HSE06 hybrid DFT run on orthorhombic Mg2Cd2S3Se in Pmm2 finished: calculated min. direct gap = 2.797 eV
r2SCAN meta-GGA run on Rb3TeF in Pm-3m finished: density ρ = 3.965 g/cc, ⟨d_NN⟩ = 2.992 Å, a-axis length = 5.526 Å, avg. NN distance at the Rb site (2 neighbors) = 2.763 Å